Computed values

When ordered Ga0.5Al0.5CrO3 [R3] (evaluated at temperature T = 600 K) is calculated with r²SCAN+U, the cubic forces at classical thermal displacements percent of harmonic is 17, the four phonon percent of heat carrying phonons scattering is 6 and the tunnelling percent of conductivity is 7.
When Cu2As2Se5 [C2/m] (evaluated at temperature T = 300 K) is calculated with r²SCAN+rVV10, the cubic forces at classical thermal displacements percent of harmonic is 21, the four phonon percent of heat carrying phonons scattering is 15 and the tunnelling percent of conductivity is 14.
We ran r²SCAN+U on MnGaTeO6 [C2/c] (evaluated at temperature T = 600 K) and found that its cubic forces at classical thermal displacements percent of harmonic is 18, its four phonon percent of heat carrying phonons scattering is 7 and its tunnelling percent of conductivity is 15.
When ordered Ba0.5Ca0.5S [R-3m] (evaluated at temperature T = 300 K) is calculated with r²SCAN+rVV10, the cubic forces at classical thermal displacements percent of harmonic is 18, the four phonon percent of heat carrying phonons scattering is 7 and the tunnelling percent of conductivity is 2.
We ran r²SCAN+U on SrBiFeTiO6 [R3] (evaluated at temperature T = 300 K) and found that its cubic forces at classical thermal displacements percent of harmonic is 15, its four phonon percent of heat carrying phonons scattering is 15 and its tunnelling percent of conductivity is 19.
When Ba2CaSeO6 [Fm-3m] (evaluated at temperature T = 300 K) is calculated with r²SCAN, the cubic forces at classical thermal displacements percent of harmonic is 12, the four phonon percent of heat carrying phonons scattering is 12 and the tunnelling percent of conductivity is 2.
We ran r²SCAN on kagome FeSn [P6/mmm] (evaluated at temperature T = 600 K) and found that its cubic forces at classical thermal displacements percent of harmonic is 23, its four phonon percent of heat carrying phonons scattering is 17 and its tunnelling percent of conductivity is 5.
When CaMg2BiAs [P3m1] (at 300 K) is calculated with r²SCAN+rVV10, the cubic forces at classical thermal displacements percent of harmonic is 20, the four phonon percent of heat carrying phonons scattering is 7 and the tunnelling percent of conductivity is 2.
When Fe2(SeO3)3 [P6_3/m] (evaluated at temperature T = 600 K) is calculated with r²SCAN+U, the cubic forces at classical thermal displacements percent of harmonic is 22, the four phonon percent of heat carrying phonons scattering is 24 and the tunnelling percent of conductivity is 30.
When CaZnCoF6 [P-31c] (evaluated at temperature T = 300 K) is calculated with r²SCAN+U, the cubic forces at classical thermal displacements percent of harmonic is 24, the four phonon percent of heat carrying phonons scattering is 9 and the tunnelling percent of conductivity is 12.
When GdY3V4O16 [C222] (evaluated at temperature T = 600 K) is calculated with r²SCAN, the cubic forces at classical thermal displacements percent of harmonic is 19, the four phonon percent of heat carrying phonons scattering is 13 and the tunnelling percent of conductivity is 21.
We ran r²SCAN on Ca2PF [Pmmn] (at 300 K) and found that its cubic forces at classical thermal displacements percent of harmonic is 19, its four phonon percent of heat carrying phonons scattering is 11 and its tunnelling percent of conductivity is 4.